Computed values

formula	space group	case	theory	remark	mean atomic volume [Å3/atom]
Ca6Se3O2	C2/m	-	MACE-MPA-0 (machine-learned potential)	-	23.3
InGa2P3	No. 156	biaxially strained by +1.6% in the (0001) plane	DFT (LDA)	-	22.1
Y2Pt2In	No. 71	-	vdW-DF2	doubtful: it relaxed to a cell whose proportions differ from the given one's by over 8%	24.3
GaSb4As5	No. 8	-	PET-MAD-S 1.6 (machine-learned potential)	-	33.8
ordered Cd0.6Hg0.4Te	No. 160	-	Stillinger-Weber (force field)	-	33.9
CdZn3Se3Te	R3m	-	HISS	-	25.5
Ag2PbSnCl6	No. 146	-	DFT (r2SCAN)	-	28.0
RbTaSe2	P-6m2	-	DFT (r2SCAN)	-	23.8
AlBiSe3	No. 12	-	rVV10	-	29.6
ErCu4Zn	F-43m	-	DFT-PBEsol	-	14.1
RbAg2RhF6	No. 148	-	r2SCAN+D3(BJ)-ATM+SOC	-	16.3
NaKAuAs	No. 40	-	PET-MAD-S 1.6 (machine-learned potential)	-	26.4